DFT results

[r2SCAN+SOC] RhCu4Zn5 (P4/mmm), (101) surface, 5.8 Å film: near-Fermi-level density of states (DOS, window half-width ≈ 0.2 eV) = 0.393 states/eV per atom
[r2SCAN] InGaAs2 (R-3m), (11-20) facet, 5.8 Å thick film: near-Fermi-level density of states (DOS, window half-width ≈ 0.2 eV) = 0.377 states/eV per atom
[HSE06] MgHfAs2 (R-3m), (10-10) facet, 4.4 Å thick film: near-Fermi-level density of states (DOS, window half-width ≈ 0.2 eV) = 0.196 states/eV per atom
[MGGAC] HfZrGa2 (I-4m2), (001) surface, 10.1 Å film: near-Fermi-level density of states (DOS, window half-width ≈ 0.2 eV) = 0.379 states/eV per atom
[HSE06] HfSb2 (Pnnm), (010) surface, 3.7 Å film (remark: doubtful): near-Fermi-level density of states (DOS, window half-width ≈ 0.2 eV) = 0.564 states/eV per atom
[HSE06] Pt5Al (P4/mmm), (110) facet, 9.8 Å thick film: near-Fermi-level density of states (DOS, window half-width ≈ 0.2 eV) = 0.574 states/eV per atom
[HSE06] Ta3Mo3C4 (P4mm), (110) facet, 8.8 Å thick film: near-Fermi-level density of states (DOS, window half-width ≈ 0.2 eV) = 0.365 states/eV per atom
[r2SCAN] Sc8FeCu2 (C2/m), (110) facet, 4.5 Å thick film: near-Fermi-level density of states (DOS, window half-width ≈ 0.2 eV) = 1.251 states/eV per atom
[mBEEF] Hf2NiSi2 (P4/mbm): near-Fermi-level density of states (DOS, window half-width ≈ 0.2 eV) = 0.370 states/eV per atom
[r2SCAN+SOC] D03 Ta3W (Fm-3m), (110) surface, 9.2 Å film: near-Fermi-level density of states (DOS, window half-width ≈ 0.2 eV) = 1.032 states/eV per atom
[PBEsol] BaMg5Ga2 (Immm): near-Fermi-level density of states (DOS, window half-width ≈ 0.2 eV) = 0.414 states/eV per atom, shear modulus (VRH average) = 25.66 GPa, E_VRH = 63.08 GPa, Poisson's ratio (Hill) = 0.229, longitudinal sound velocity vl (polycrystalline) = 4.652 km s⁻¹, transverse wave speed cT in a polycrystalline solid = 2.758 km s⁻¹
[PBEsol] Pt2Cu, (001) film, about 11 Å thick, with Ni for the outermost Pt: near-Fermi-level density of states (DOS, window half-width ≈ 0.2 eV) = 1.788 states/eV per atom, spin polarization around the Fermi energy = -63.49 %, highest spin magnetic moment among all atomic sites = 0.660 Bohr magnetons
[LDA] Cu2ZrTe3 (C2/m), (001) facet, 21.4 Å thick film: near-Fermi-level density of states (DOS, window half-width ≈ 0.2 eV) = 0.091 states/eV per atom
[r2SCAN] ScIrCoGa (F-43m), (110) facet, 6.4 Å thick film (remark: doubtful: the cells may be in different spin or electronic states, so their differences needn't come from the stated change): near-Fermi-level density of states (DOS, window half-width ≈ 0.2 eV) = 0.678 states/eV per atom
[v2-sregTM] BaSr2In3 (P4/mmm), (110) facet, 8.6 Å thick film: near-Fermi-level density of states (DOS, window half-width ≈ 0.2 eV) = 0.910 states/eV per atom
[HSE06] Pt2SnBi (P-6m2): near-Fermi-level density of states (DOS, window half-width ≈ 0.2 eV) = 0.320 states/eV per atom, mean magnitude of the group velocity on the Fermi surface = 10.49 10⁵ m/s
[PBEsol] Ti5WCo4 (P4/mmm): near-Fermi-level density of states (DOS, window half-width ≈ 0.2 eV) = 1.034 states/eV per atom
[HSE06+D3(BJ)] GaSnTe (R-3m), 2D sheet, 2L: near-Fermi-level density of states (DOS, window half-width ≈ 0.2 eV) = 0.029 states/eV per atom
[r2SCAN] CaMgAu2 (P4/mmm), (110) facet, 4.8 Å thick film (remark: doubtful): near-Fermi-level density of states (DOS, window half-width ≈ 0.2 eV) = 0.678 states/eV per atom
[MVS] Rh8Pd (I4/mmm), (110) facet, 11.4 Å thick film: near-Fermi-level density of states (DOS, window half-width ≈ 0.2 eV) = 1.679 states/eV per atom
[r2SCAN] In2Al (Fddd), (010) surface, 4.8 Å film: near-Fermi-level density of states (DOS, window half-width ≈ 0.2 eV) = 0.557 states/eV per atom
[HISS] ZrNbNiP (P21/m), (010) surface, 7.1 Å film: near-Fermi-level density of states (DOS, window half-width ≈ 0.2 eV) = 0.639 states/eV per atom
[r2SCAN] BaPdIn (C2/m), (010) facet, 9.5 Å thick film: near-Fermi-level density of states (DOS, window half-width ≈ 0.2 eV) = 0.662 states/eV per atom
[HSE06] AuAg (Pmma), (100) facet, 11.9 Å thick film: near-Fermi-level density of states (DOS, window half-width ≈ 0.2 eV) = 0.222 states/eV per atom
[LDA] Nb5In2 (C2/m), (100) facet, 14.9 Å thick film: near-Fermi-level density of states (DOS, window half-width ≈ 0.2 eV) = 0.836 states/eV per atom
[r2SCAN+SOC] SnSi3C (R3m), (11-20) facet, 5.5 Å thick film: near-Fermi-level density of states (DOS, window half-width ≈ 0.2 eV) = 0.233 states/eV per atom
[r2SCAN] CaLaNiCu (Amm2): near-Fermi-level density of states (DOS, window half-width ≈ 0.2 eV) = 0.725 states/eV per atom, mean magnitude of the group velocity on the Fermi surface = 3.568 10⁵ m/s
[MS0] In5PAs4 (I4/mmm): near-Fermi-level density of states (DOS, window half-width ≈ 0.2 eV) = 0.515 states/eV per atom
[PBEsol] ScCr2Ga4 (I4/mmm), (101) facet, 11.8 Å thick film (remark: doubtful): near-Fermi-level density of states (DOS, window half-width ≈ 0.2 eV) = 0.585 states/eV per atom, highest spin magnetic moment among all atomic sites = 1.010 Bohr magnetons
[r2SCAN] YAlSi2 (P-3m1), (10-11) surface, 10.1 Å film: near-Fermi-level density of states (DOS, window half-width ≈ 0.2 eV) = 0.443 states/eV per atom
[LDA] TiTaGe (I4/mmm), (001) facet, 7.1 Å thick film: near-Fermi-level density of states (DOS, window half-width ≈ 0.2 eV) = 0.801 states/eV per atom
[r2SCAN] TiIrAl2 (I-4m2), (100) facet, 7.8 Å thick film: near-Fermi-level density of states (DOS, window half-width ≈ 0.2 eV) = 0.450 states/eV per atom